First-principles data

| Crystal | System | Functional | Remark | Result |
|---|---|---|---|---|
| 2H-WSe2 (P63/mmc) with As on 6.25% of the Se sites (2.0×10²¹ cm⁻³) | bulk layered crystal, periodic array of neutral dopants, at the undoped r2SCAN+rVV10 lattice, no spin-orbit coupling | r2SCAN on r2SCAN+rVV10 geometries | not checked against measurements | no. of itinerant holes per dopant atom 1 |
| 2H-MoSe2 (P63/mmc) substitutionally doped with niobium to 6.7×10²⁰ cm⁻³ (4.17% of the molybdenum sites) | bulk layered crystal, periodic array of neutral dopants, at the undoped r2SCAN+rVV10 lattice, no spin-orbit coupling | LAK on r2SCAN+rVV10 geometries | not checked against measurements | no. of itinerant holes per dopant atom 1 |
| SiGe (F-43m) with a substitutional indium concentration of 1.5×10²¹ cm⁻³ (6.25% of the germanium sublattice) | ordered alloy, periodic array of neutral dopants, at the undoped r2SCAN lattice, no spin-orbit coupling | TASK on r2SCAN geometries | not checked against measurements | no. of itinerant holes per dopant atom 1 |
| 2H-WSe2 (P63/mmc) substitutionally doped with arsenic to 5.0×10²⁰ cm⁻³ (1.56% of the selenium sites) | bulk layered crystal, periodic array of neutral dopants, at the undoped r2SCAN+rVV10 lattice, no spin-orbit coupling | r2SCAN on r2SCAN+rVV10 geometries | not checked against measurements | no. of itinerant holes per dopant atom 1 |
| 3C-SiC:Al (F-43m, 0.926% of Si sites, [Al] = 4.5×10²⁰ cm⁻³) | periodic array of neutral dopants, at the undoped r2SCAN lattice, no spin-orbit coupling | TASK on r2SCAN geometries | not checked against measurements | no. of itinerant holes per dopant atom 1 |
| Mg-doped GaN (P63mc, 2.08% of Ga sites substituted, 9.2×10²⁰ cm⁻³) | periodic array of neutral dopants, at the undoped r2SCAN lattice, no spin-orbit coupling | TASK on r2SCAN geometries | not checked against measurements | no. of itinerant holes per dopant atom 1 |
| InP:Ge (F-43m, N_Ge = 6.1×10²⁰ cm⁻³, 3.12% of P sites) | periodic array of neutral dopants, at the undoped r2SCAN+rVV10 lattice, no spin-orbit coupling | LAK on r2SCAN geometries | not checked against measurements | no. of itinerant holes per dopant atom 1 |
| 2H-WS2 (P63/mmc) with Ta on 3.12% of the W sites (5.7×10²⁰ cm⁻³) | bulk layered crystal, periodic array of neutral dopants, at the undoped r2SCAN+rVV10 lattice, no spin-orbit coupling | LAK on r2SCAN+rVV10 geometries | not checked against measurements | no. of itinerant holes per dopant atom 1 |
| InAs (F-43m) with a substitutional cadmium concentration of 1.1×10²¹ cm⁻³ (6.25% of the indium sublattice) | periodic array of neutral dopants, at the undoped r2SCAN+rVV10 lattice, no spin-orbit coupling | HSE06 on r2SCAN geometries | not checked against measurements | no. of itinerant holes per dopant atom 1; calculated energy gap of the pure host crystal 0.377 eV |
| Ga-substituted 3C-SiC (F-43m) at a doping level of 3.0×10²¹ atoms/cm³ (6.25% of Si lattice positions) | periodic array of neutral dopants, at the undoped r2SCAN lattice, no spin-orbit coupling | LAK on r2SCAN geometries | not checked against measurements | no. of itinerant holes per dopant atom 1 |
| Si3Ge (P-4m2) with Al on 12.5% of the Ge sites (1.5×10²¹ cm⁻³) | ordered alloy, periodic array of neutral dopants, at the undoped r2SCAN lattice, no spin-orbit coupling | LAK on r2SCAN geometries | not checked against measurements | no. of itinerant holes per dopant atom 1 |
| Ge (Fd-3m) with Ga on 1.56% of the Ge sites (6.8×10²⁰ cm⁻³) | periodic array of neutral dopants, at the undoped r2SCAN lattice, no spin-orbit coupling, conduction band edge taken at L | r²SCAN | not checked against measurements | no. of itinerant holes per dopant atom 1 |
| 2H-MoTe2 (P63/mmc) substitutionally doped with tantalum to 4.1×10²⁰ cm⁻³ (3.12% of the molybdenum sites) | bulk layered crystal, periodic array of neutral dopants, at the undoped r2SCAN+rVV10 lattice, no spin-orbit coupling | LAK on r2SCAN+rVV10 geometries | not checked against measurements | no. of itinerant holes per dopant atom 1 |
| InP:C (F-43m, N_C = 6.1×10²⁰ cm⁻³, 3.12% of P sites) | periodic array of neutral dopants, at the undoped r2SCAN+rVV10 lattice, no spin-orbit coupling | TASK on r2SCAN geometries | not checked against measurements | no. of itinerant holes per dopant atom 1 |
| InAs (F-43m) with a substitutional carbon concentration of 1.1×10²¹ cm⁻³ (6.25% of the arsenic sublattice) | periodic array of neutral dopants, at the undoped r2SCAN+rVV10 lattice, no spin-orbit coupling | TASK on r2SCAN geometries | not checked against measurements | no. of itinerant holes per dopant atom 1 |
| SiGe:Al (F-43m, N_Al = 3.7×10²⁰ cm⁻³, 1.56% of Si sites) | ordered alloy, periodic array of neutral dopants, at the undoped r2SCAN lattice, no spin-orbit coupling | LAK on r2SCAN geometries | not checked against measurements | no. of itinerant holes per dopant atom 1 |